{"formula": "tetragonal In3 P2 Sb1", "sg": "I4/mmm, No. 139", "case": "at a pressure of 3 GPa", "xc": "optB86b-vdW", "calculated VBM–CBM gap [eV]": 0.00}
{"formula": "Na3CrH6", "sg": "C2/m", "case": "-1.5% biaxial strain in the (001) plane, other dimensions held", "xc": "LDA", "largest atomic spin magnetic moment [μB]": 2.861}
{"formula": "orthorhombic Pb1 V5", "sg": "Cmmm, No. 65", "xc": "LDA", "atomic volume [Å^3/atom]": 14.0}
{"formula": "trigonal S1 Se9 Sn3 Ta2", "sg": "P3m1, No. 156", "xc": "r²SCAN+rVV10", "near-Fermi-level density of states (DOS, window half-width ≈ 0.4 eV) [states/eV per atom]": 0.275}